compound, symmetry, case, theory, remark, log10 of the vacancy concentration per host atom required to trap 50% of the B at 100 °C, log10 of the vacancy concentration per host atom required to trap 50% of the B at 400 °C, log10 of the vacancy concentration per host atom required to trap 50% of the B at 800 °C
Si1 Ti1, Pnma, B trapped at a vacancy of Ti, r2SCAN, not checked against measurements, -15.8, -9.0, -5.8